Task: estimate the Meep, on r²SCAN+U with the gap of HSE06 result for SnVO4 in Cmmm.
Answer: wire-grid extinction ratio at 248 nm 20.5 dB and wire-grid transmittance at 248 nm 53 %

Q: What does Meep, on r²SCAN+U with the gap of HSE06 give for RbCrUO$_{6}$ in P2$_{1}$/c, monoclinic?
A: The wire-grid extinction ratio at 248 nm is 13.6 dB and the wire-grid transmittance at 248 nm is 61 %.

Q: What does Meep, on r²SCAN give for PdAuSb$_{2}$ in P-3m1, trigonal?
A: The wire-grid extinction ratio at 248 nm is 22.8 dB and the wire-grid transmittance at 248 nm is 44 %.

Task: estimate the Meep, on r²SCAN result for YHf3N4 in P63/mmc.
Answer: wire-grid extinction ratio at 248 nm 21.1 dB and wire-grid transmittance at 248 nm 52 %

Task: estimate the Meep, on r²SCAN result for Sr$_{2}$RhO$_{4}$ in I4$_{1}$/acd, tetragonal.
Answer: wire-grid extinction ratio at 248 nm 12.8 dB and wire-grid transmittance at 248 nm 63 %

Task: estimate the Meep, on r²SCAN with the gap of HSE06 result for In$_{6}$TeO$_{12}$ in R-3, rhombohedral.
Answer: wire-grid extinction ratio at 248 nm 6.7 dB and wire-grid transmittance at 248 nm 76 %

Q: What does Meep, on r²SCAN+rVV10 give for NaCu$_{4}$Sb$_{2}$ in R-3m, rhombohedral?
A: The wire-grid extinction ratio at 248 nm is 24.4 dB and the wire-grid transmittance at 248 nm is 45 %.

Task: estimate the Meep, on r²SCAN with the gap of HSE06 result for LuAl3C3 in P63/mmc.
Answer: wire-grid extinction ratio at 248 nm 39.1 dB and wire-grid transmittance at 248 nm 41 %

Task: estimate the Meep, on r²SCAN with the gap of HSE06 result for Ba$_{3}$NiTa$_{2}$O$_{9}$ in P-3m1, trigonal.
Answer: wire-grid extinction ratio at 248 nm 0.2 dB and wire-grid transmittance at 248 nm 100 %

Task: estimate the Meep, on r²SCAN result for Ca2MnIr3 in R-3m.
Answer: wire-grid extinction ratio at 248 nm 21.2 dB and wire-grid transmittance at 248 nm 44 %

Q: What does Meep, on r²SCAN give for Sr2IrO4 in I4/mmm?
A: The wire-grid extinction ratio at 248 nm is 8.8 dB and the wire-grid transmittance at 248 nm is 72 %.

Q: What does Meep, on r²SCAN+U with the gap of HSE06 give for grattarolaite (Fe$_{3}$O$_{3}$(PO$_{4}$)) in R3m, rhombohedral?
A: The wire-grid extinction ratio at 248 nm is 20.1 dB and the wire-grid transmittance at 248 nm is 52 %.

Task: estimate the Meep, on r²SCAN+rVV10 with the gap of HSE06 result for Pb$_{3}$GeO$_{5}$ in P2$_{1}$, monoclinic.
Answer: wire-grid extinction ratio at 248 nm 27.8 dB and wire-grid transmittance at 248 nm 44 %

Q: What does Meep, on r²SCAN give for Mn3Ir5 in Cmmm?
A: The wire-grid extinction ratio at 248 nm is 24.8 dB and the wire-grid transmittance at 248 nm is 54 %.

Task: estimate the Meep, on r²SCAN+U with the gap of HSE06 result for CuCo$_{2}$O$_{4}$ in I4$_{1}$/amd, tetragonal.
Answer: wire-grid extinction ratio at 248 nm 24.9 dB and wire-grid transmittance at 248 nm 37 %

Task: estimate the Meep, on r²SCAN with the gap of HSE06 result for PdSnS in P213.
Answer: wire-grid extinction ratio at 248 nm 25.1 dB and wire-grid transmittance at 248 nm 45 %